DFT results

TaGa2SbO8 (P2/c), (110) surface by the study of adsorption in HSE06 (starting from r2SCAN's structures) => adsorption energy E_ads of H at the HSE06 level -1.45 eV
HfGe (P2_1/m), (410) surface by the study of adsorption in HSE06 (starting from r2SCAN's structures) => adsorption energy E_ads of H at the HSE06 level -0.28 eV, adsorption energy E_ads of N at the HSE06 level -0.73 eV, ΔΔE_ads(H − N) from HSE06 hybrid DFT 0.45 eV
ZnGeO3 (P3112), (0001) surface by the study of adsorption in HSE06 (starting from r2SCAN's structures) (remark: at this coverage) => adsorption energy E_ads of H at the HSE06 level 1.27 eV
Ta4AlS8 (P6_3/mmc), (0001) surface by the study of adsorption in HSE06 (starting from r2SCAN's structures) => adsorption energy E_ads of H at the HSE06 level -0.97 eV
W6MoReSi16 (Pmma), (001) surface by the study of adsorption in HSE06 (starting from r2SCAN's structures) => adsorption energy E_ads of H at the HSE06 level -0.82 eV, adsorption energy E_ads of Cl at the HSE06 level -0.99 eV, ΔΔE_ads(H − Cl) from HSE06 hybrid DFT 0.17 eV
Ga5Pd3La2 (Ibam), (101) surface by the study of adsorption in HSE06 (starting from r2SCAN's structures) => adsorption energy E_ads of H at the HSE06 level -0.33 eV, adsorption energy E_ads of CO calculated with the HSE06 hybrid functional -0.89 eV, HSE06 adsorption energy difference E_ads(H) − E_ads(CO) 0.55 eV
MoBa3O6 (P2_1/c), (11-2) surface by the study of adsorption in HSE06 (starting from r2SCAN's structures) => adsorption energy E_ads of H at the HSE06 level -0.96 eV
Co2BiSbS2 (P2_1), (001) surface by the study of adsorption in HSE06 (starting from r2SCAN+rVV10's structures) => adsorption energy E_ads of H at the HSE06 level -0.94 eV